Simulation summary

* Lu5Fe15C4 (lutetium iron carbide) (P4/mmm): PBE heat of formation -0.06 eV per atom
* Pt2GaSb (platinum gallium antimonide) (Pmn21), +1.2% isotropic strain within the (001) plane: PBEsol density of states within about 0.2 eV of the Fermi energy 0.263 states/eV per atom, total energy per atom referenced to zero strain 2.873 meV atom⁻¹, average of the two in-plane principal stresses (tension taken as positive) 2.174 GPa
* TaZr2W4Al (P4/mmm), on the lattice of TaNb2W4Al: PBE calculated electronic band gap 0.00 eV
* HfO2 (Pca21), -2.4% biaxial strain in the (001) plane: HSE06@PBE calculated electronic band gap 6.18 eV [lab value: unstrained HfO2 (phase not stated): band gap = 5.6 eV]